compound  symmetry  case  theory  remark  electron work function [eV]
NbAuAl intermetallic  P6̄m2, no. 187  (112̄0) slab, 13.1 Å thick  r2SCAN+D3(BJ)+SOC  -  4.69
AlGeTe3  -  neutral Ge vacancy in a sheet, 40-atom cell  DFT (LDA)  doubtful  5.63
AgSb₂Te₄  R3̄m, no. 166  freestanding sheet, 1-layer  DFT (r2SCAN)  -  4.89
Y₂Ge₅ (yttrium germanide)  Pmmn, no. 59  (100) slab, 7.8 Å thick  hybrid DFT (HSE06)  doubtful  3.64
IrCoGe₄ (iridium cobalt germanide)  P4/mmm, no. 123  (101) slab, 6.6 Å thick  DFT (PBEsol)  -  4.71
NbRuGe (niobium ruthenium germanide)  P6̄m2, no. 187  (112̄0) slab, 8.5 Å thick  MGGAC  -  4.50
Ti₅Sn intermetallic  -  (100)-oriented film, thickness ~8 Å, Hf replacing the outermost Ti atoms  DFT (r2SCAN)  -  4.23
Pt₂NiIn₄ intermetallic  R3̄m, no. 166  (101̄1) slab, 3.6 Å thick  BEEF-vdW  -  4.24
MgCuS₂ (magnesium copper sulfide)  P3m1, no. 156  (112̄0) slab, 7.6 Å thick  DFT (PBEsol)  -  5.61
orthorhombic YPdAl(001) surface  -  11.5 Å thick  MS1  -  3.18
Y₂AgSe (yttrium silver selenide)  Cmcm, no. 63  (110) slab, 11.7 Å thick  DFT (PBEsol)  -  2.93
Hf2TaS5Te  Cm  sheet, 1 layer  r2SCAN+D3(BJ)  doubtful  4.86
Ca₅PdAu₄ intermetallic  P4/mmm, no. 123  (110) slab, 10.0 Å thick  hybrid DFT (HSE06)  -  2.79
Sc₃IrO (scandium iridium oxide)  R3̄c, no. 167  (101̄0) slab, 3.5 Å thick  r2SCAN+D3(BJ)-ATM  -  2.79
Co₄Ni₅ intermetallic  I4/mmm, no. 139  (100) slab, 7.4 Å thick  hybrid DFT (HSE06)  -  4.36
RuFeSi (ruthenium iron silicide)  Cmcm, no. 63  (100) slab, 5.7 Å thick  DFT (r2SCAN)  -  4.90
Mg₅In₂Ga intermetallic  I4/mmm, no. 139  (100) slab, 8.9 Å thick  optB88-vdW  -  3.60
CaScTiPt₂ intermetallic  I4̄m2, no. 119  (100) slab, 8.7 Å thick  r2SCAN+SOC  -  3.42
Ti₂Rh intermetallic  I4/mmm, no. 139  (110) slab, 6.4 Å thick  hybrid DFT (HSE06)  -  4.22
YPd₂Sb (yttrium palladium antimonide)  P6₃/mmc, no. 194  (112̄0) slab, 11.3 Å thick  optB88-vdW  -  4.00
VZrCN  R-3m  (11-20) surface, 4.6 Å film  DFT (r2SCAN)  -  3.40
FeNi₆ intermetallic  R3̄, no. 148  (101̄1) slab, 4.1 Å thick  r2SCAN+SOC  -  4.19
TiNb intermetallic  P4/mmm, no. 123  (110) slab, 7.2 Å thick  hybrid DFT (HSE06)  -  4.84
Ag₅Al intermetallic  P3̄m1, no. 164  (101̄0) slab, 10.0 Å thick  r2SCAN+SOC  -  4.18